{"compound": "4H-SiC", "space_group": "P63mc", "system": "Be on Si's site next to Ti on Si's site, in its lowest form at each charge", "method": "HSE06", "remark": "the spin is unsure; not checked against measurements", "(0/−1) acceptor level above the valence band [eV]": 0.47, "rate of change with pressure of ET − EV for the (0/-1) level [meV/GPa]": 4, "pressure dependence of the (0/-1) level depth below EC, d(EC − ET)/dP [meV/GPa]": -2}
{"compound": "beta-gallia", "system": "(S_O + Fe_Ga) complex, global-minimum configuration found for each charge state", "method": "DD-r2SCAN", "remark": "not checked against measurements", "(0/−1) acceptor level above the valence band [eV]": 4.46, "rate of change with pressure of ET − EV for the (0/-1) level [meV/GPa]": 17, "pressure dependence of the (0/-1) level depth below EC, d(EC − ET)/dP [meV/GPa]": 28}
{"compound": "monoclinic hafnium dioxide", "space_group": "#14", "system": "W_i, M_tot = 1 μ_B at q = +3, M_tot = 0 μ_B at q = +2", "method": "HSE06", "(+3/+2) triple donor level above the valence band [eV]": 3.17, "(+3/+2) triple donor level below the conduction band [eV]": 2.55}
{"compound": "wurtzite aluminum nitride", "system": "(Mg_Al + Ca_Al) complex, global-minimum configuration found for each charge state", "method": "DD-r2SCAN", "remark": "the spin is unsure; its two charges lie on unlike sites or axes; not checked against measurements", "(0/−1) acceptor level above the valence band [eV]": 1.45, "rate of change with pressure of ET − EV for the (0/-1) level [meV/GPa]": -1, "pressure dependence of the (0/-1) level depth below EC, d(EC − ET)/dP [meV/GPa]": 44}
{"compound": "α-quartz silicon dioxide", "system": "(S_O + Ge_Si) complex, global-minimum configuration found for each charge state", "method": "DD-r2SCAN", "remark": "not checked against measurements", "(+1/0) donor level above the valence band [eV]": 3.00, "rate of change with pressure of ET − EV for the (+1/0) level [meV/GPa]": 63, "pressure dependence of the (+1/0) level depth below EC, d(EC − ET)/dP [meV/GPa]": 66}
{"compound": "silicon-I", "system": "(Mn_i + Ga_Si) complex, M_tot = 5 μ_B at q = +1, M_tot = 4 μ_B at q = 0", "method": "HISS", "remark": "this method missed its lab check", "(+1/0) donor level above the valence band [eV]": 1.16, "(+1/0) donor level below the conduction band [eV]": 0.27}
{"compound": "HfZrO4 (HZO)", "space_group": "#7", "system": "S_O, at an O site coordinated by 2 Hf and 1 Zr (mean distance 2.11 Å), magnetic moment 1 μB in charge state +3 and 0 μB in charge state +2, metastable configuration in charge state +3", "method": "HSE06", "remark": "one charge is never the lowest (negative U); the host itself traps this carrier about as well", "(+3/+2) triple donor level above the valence band [eV]": 0.49, "(+3/+2) triple donor level below the conduction band [eV]": 5.13}
{"compound": "AlGa3P4", "space_group": "#215", "system": "Sn_P, ordered alloy", "method": "HSE06", "remark": "not checked against measurements", "(+1/0) donor level above the valence band [eV]": 0.39, "(+1/0) donor level below the conduction band [eV]": 1.90, "(0/−1) acceptor level above the valence band [eV]": 0.73, "(0/−1) acceptor level below the conduction band [eV]": 1.55}
{"compound": "monoclinic zirconium oxide", "space_group": "#14", "system": "(Y_Zr + La_Zr) complex, global-minimum configuration found for each charge state", "method": "HSE06", "remark": "the pair may not be bound; its two charges lie on unlike sites or axes; not checked against measurements", "(0/−2) transition level above the valence band [eV]": 1.11, "rate of change with pressure of ET − EV for the (0/-2) level [meV/GPa]": 4, "pressure dependence of the (0/-2) level depth below EC, d(EC − ET)/dP [meV/GPa]": -8}
{"compound": "bixbyite indium sesquioxide", "system": "(V_In + Mo_In) complex, on In bonded to 6 O at 2.18 Å on average and In bonded to 6 O at 2.19 Å on average, magnetization 1 μB per cell at charge +1 and 0 μB per cell at charge 0", "method": "DD-r2SCAN", "remark": "one charge is never the lowest (negative U)", "(+1/0) donor level above the valence band [eV]": 1.61, "(+1/0) donor level below the conduction band [eV]": 1.91}
{"compound": "Si2N2O", "space_group": "Cmc21", "system": "vanadium (V, which isn't a vacancy) on Si's site, in its lowest form at each charge", "method": "r2SCAN", "remark": "not checked against measurements", "(+1/0) donor level above the valence band [eV]": 1.39, "rate of change with pressure of ET − EV for the (+1/0) level [meV/GPa]": 27, "pressure dependence of the (+1/0) level depth below EC, d(EC − ET)/dP [meV/GPa]": 40}
{"compound": "Si adatom on free-standing monolayer InSe", "method": "r2SCAN+rVV10", "remark": "the same atoms are lower as another defect; such values missed their lab check", "(+1/0) donor level above the valence band [eV]": 1.14, "(+1/0) donor level below the conduction band [eV]": 0.93, "Fermi-level position of the +1/0 charge-state transition, with the vacuum level as zero [eV]": -5.12, "(0/−1) acceptor level above the valence band [eV]": 1.78, "(0/−1) acceptor level below the conduction band [eV]": 0.29, "Fermi-level position of the 0/-1 charge-state transition, with the vacuum level as zero [eV]": -4.49}